First-principles data

MACE-MPA-0 (machine-learned potential) gives Y5Ti3Sb8 in R-3m a lowest optical-branch frequency at the BZ center (negative for an imaginary mode) of 21.04 cm⁻¹. GLLB-SC gives RbAlP in C2/m (ε = +1.6% along [010], all other strain components zero) a theoretical E_g^dir of 1.968 eV. PET-MAD-S 1.6 (machine-learned potential) predicts that Mo12As3P in Fm-3 (remark: without LO-TO splitting) has a highest-frequency Γ mode without LO–TO splitting of 288 cm⁻¹. Stillinger-Weber (force field) gives Hg3S2Te in Imm2 a mean atomic volume of 27.6 Å³ per atom. HSE06 predicts that MgZn6S6Se in R3m (at 0.5 GPa) has a theoretical E_g^dir of 2.779 eV. PET-MAD-S 1.6+D3(BJ) (machine-learned potential) predicts that C2H8IN in C2/m has an E_f of -0.30 eV/atom. PBEsol predicts that La4SnPbO10 in P2/m (uniaxially strained by +4.5% along [010]) has a m_e* of 0.36 m₀. r2SCAN predicts that GaSiP in R3m has a c13 of 35.18 GPa, a c33 of 205.8 GPa, a c44 of 51.42 GPa, a Hill-averaged Poisson ratio of 0.222, a H_V (empirical estimate) of 9.205 GPa and a longitudinal wave velocity of the polycrystalline aggregate of 6.954 km s⁻¹.